| crystal | symmetry | case | theory | result |
|---|---|---|---|---|
| In3AlAsSb3 | Pm | - | r2SCAN | lowest optical phonon at the zone centre (negative if imaginary) 32.99 cm⁻¹ |
| La₂AuAl₇ | P4mm, #99 | - | HISS | lowest optical phonon at the zone centre (negative if imaginary) 62.84 cm⁻¹ |
| InGa2Al2As5 | I-4m2 | +3% uniaxial strain along [110], other dimensions held | r2SCAN | lowest optical phonon at the zone centre (negative if imaginary) 54.51 cm⁻¹ |
| InAlS₃ | R3c, #161 | - | r2SCAN | lowest optical phonon at the zone centre (negative if imaginary) 88.58 cm⁻¹; mean lattice thermal conductivity at 300 K 3.654 W/(m K); lattice thermal conductivity across the c axis at 300 K 3.340 W/(m K); lattice thermal conductivity along the c axis at 300 K 4.282 W/(m K); mean lattice thermal conductivity at 300 K with a single isotope of each element 3.660 W/(m K) |
| TaPt | Cmcm, #63 | - | PET-OMAD-S (machine-learned potential) | lowest optical phonon at the zone centre (negative if imaginary) 87.28 cm⁻¹ |
| NbMnRuIr | F4̄3m, #216 | +1% biaxial strain parallel to (111) | PBEsol | lowest optical phonon at the zone centre (negative if imaginary) 169.3 cm⁻¹ |
| TiMo₃S₆Te₂ | P3m1, #156 | - | r2SCAN+D3(BJ) | lowest optical phonon at the zone centre (negative if imaginary) 18.09 cm⁻¹ |
| AlHBr | C2/m, #12 | lattice parameters set to InHBr values | PBEsol | lowest optical phonon at the zone centre (negative if imaginary) -98.91 cm⁻¹; mean electronic relative permittivity 5.093; long-wavelength refractive index (mean over directions) 2.257 |